Calculated properties

Crystal & Functional & Remark & Association energy for neutral defects (energy cost of separating the pair) [eV] \\
\hline
W on S's site beside a vacancy of S in the same plane in free-standing monolayer 2H-WS2 & rev-vdW-DF2 & not checked against measurements & 0.99 \\
missing Mo atom next to an adsorbed H atom in unsupported monolayer 2H-MoS2 & rev-vdW-DF2 & not checked against measurements & 2.19 \\
Cr on W's site beside O on Se's site in free-standing monolayer 2H-WSe2 & HSE06 & not checked against measurements & -0.04 \\
free-standing ML h-BN containing the Ge_B–H adatom complex & r2SCAN+rVV10 & depends on the cell's size; not checked against measurements & 3.53 \\
vanadium on Mo's site beside a vacancy of Se in free-standing monolayer 2H-MoSe2 & HSE06 & not checked against measurements & 0.34 \\